With HISS, we obtain for MoP2 (molybdenum diphosphide) (Cmc2_1) a density of states N(E) averaged over approximately EF ± 0.2 eV of 0.108 states/eV per atom. Calculations on a slab cut parallel to the (10-10) plane of CoFe3Ta2 (thickness ≈ 12 Å, indices referred to the ordered cell) with DFT (r2SCAN) yield a density of states N(E) averaged over approximately EF ± 0.2 eV of 0.956 states/eV per atom, a spin polarization P close to the Fermi level of 3.78 % and a maximum local spin moment of 2.964 μ_B. With HSE12s, we obtain for a (001) slab of GaAgCa2N (P2_1/m) (22.1 Å thick film) a density of states N(E) averaged over approximately EF ± 0.2 eV of 0.253 states/eV per atom. With r²SCAN+rVV10, we obtain for a (10-11) slab of AuPt2Sr4 (R-3m) (8.8 Å thick film) a density of states N(E) averaged over approximately EF ± 0.2 eV of 0.702 states/eV per atom. With DFT-PBEsol, we obtain for a slab cut parallel to the (110) plane of CuAg3 (slab thickness ca. 8 Å, Miller indices {100} referred to the underlying cubic lattice) (remark: doubtful) a density of states N(E) averaged over approximately EF ± 0.2 eV of 0.362 states/eV per atom. Calculations on a (0001) film of Sc3Rh2 (about 11 Å thick, with Lu for the outermost Sc) with DFT-PBEsol yield a density of states N(E) averaged over approximately EF ± 0.2 eV of 0.726 states/eV per atom. With r²SCAN+SOC, we obtain for ZrPtIn (F-43m) a density of states N(E) averaged over approximately EF ± 0.2 eV of 1.694 states/eV per atom and a mean carrier speed at the Fermi energy of 1.553 10⁵ m/s. Calculations on a (001) slab of Cu4Y (I4/mmm) (6.7 Å thick film) with DFT (LDA) yield a density of states N(E) averaged over approximately EF ± 0.2 eV of 0.393 states/eV per atom. Calculations on a (100) slab of Pd2YSi2 (I4/mmm) (10.2 Å thick film) with r²SCAN+SOC yield a density of states N(E) averaged over approximately EF ± 0.2 eV of 0.552 states/eV per atom. With DFT-PBEsol, we obtain for a (001) slab of SnNi5As2 (Immm) (11.1 Å thick film) a density of states N(E) averaged over approximately EF ± 0.2 eV of 0.647 states/eV per atom. Calculations on IrTi2Si2 (P4/mbm) with DFT-PBEsol yield a density of states N(E) averaged over approximately EF ± 0.2 eV of 0.522 states/eV per atom, an arithmetic mean of the Voigt and Reuss shear moduli of 124.6 GPa, a VRH Young's modulus of 308.2 GPa, an elastic modulus C11 of 392.9 GPa, an elastic modulus C12 of 152.7 GPa and an elastic modulus C13 of 109.0 GPa. Calculations on a (010) slab of Co5Fe (Cmmm) (10.5 Å thick film) with hybrid DFT (HSE06) yield a density of states N(E) averaged over approximately EF ± 0.2 eV of 0.344 states/eV per atom, a spin polarization P close to the Fermi level of -47.43 % and a maximum local spin moment of 3.283 μ_B. With hybrid DFT (HSE06), we obtain for the (110) surface of MnAu2Ga (Fm-3m) (6.7 Å film) a density of states N(E) averaged over approximately EF ± 0.2 eV of 0.336 states/eV per atom, a spin polarization P close to the Fermi level of 2.82 % and a maximum local spin moment of 4.544 μ_B. With hybrid DFT (HSE06), we obtain for the (110) surface of ZrNbRu2 (Fm-3m) (9.0 Å film) (remark: doubtful) a density of states N(E) averaged over approximately EF ± 0.2 eV of 0.399 states/eV per atom. Calculations on the (010) surface of LiAg3Ru2O6 (C2/m) (8.9 Å film) with DFT (r2SCAN) yield a density of states N(E) averaged over approximately EF ± 0.2 eV of 0.295 states/eV per atom, a spin polarization P close to the Fermi level of -39.86 % and a maximum local spin moment of 1.043 μ_B. Calculations on a (100) slab of CoHf2Ge2 (P4/mbm) (12.4 Å thick film) with r²SCAN+rVV10 yield a density of states N(E) averaged over approximately EF ± 0.2 eV of 0.379 states/eV per atom. With hybrid DFT (HSE06), we obtain for a slab cut parallel to the (001) plane of Al12Cr (roughly 8 Å in thickness, outermost Al sites occupied by Zn) a density of states N(E) averaged over approximately EF ± 0.2 eV of 0.300 states/eV per atom and a maximum local spin moment of 3.285 μ_B. With r²SCAN+rVV10, we obtain for the (110) surface of CoCu2Al2 (I4mm) (6.3 Å film) a density of states N(E) averaged over approximately EF ± 0.2 eV of 0.406 states/eV per atom and a maximum local spin moment of 1.545 μ_B. With DFT (r2SCAN), we obtain for a slab cut parallel to the (110) plane of SnPd (roughly 10 Å in thickness, outermost Sn sites occupied by Pb) a density of states N(E) averaged over approximately EF ± 0.2 eV of 0.348 states/eV per atom. Calculations on a (110) film of Sr3CaZn2 (about 8 Å thick, with Y for the outermost Ca) with DFT (r2SCAN) yield a density of states N(E) averaged over approximately EF ± 0.2 eV of 0.933 states/eV per atom. With DFT-PBEsol, we obtain for the (010) surface of Ca2MnBiO6 (C2/m) (8.3 Å film) (remark: not the ground state) a density of states N(E) averaged over approximately EF ± 0.2 eV of 0.281 states/eV per atom, a spin polarization P close to the Fermi level of 63.82 % and a maximum local spin moment of 2.590 μ_B. With hybrid DFT (HSE06), we obtain for the (10-11) surface of Mo3N2 (R-3m) (9.8 Å film) a density of states N(E) averaged over approximately EF ± 0.2 eV of 0.414 states/eV per atom. With DFT (LDA), we obtain for a (100) slab of CoIr2Mn (I-4m2) (7.3 Å thick film) a density of states N(E) averaged over approximately EF ± 0.2 eV of 1.320 states/eV per atom, a spin polarization P close to the Fermi level of 4.85 % and a maximum local spin moment of 3.615 μ_B. Calculations on a (10-11) slab of Mo4W8V (R-3m) (11.4 Å thick film) with optPBE-vdW yield a density of states N(E) averaged over approximately EF ± 0.2 eV of 0.740 states/eV per atom.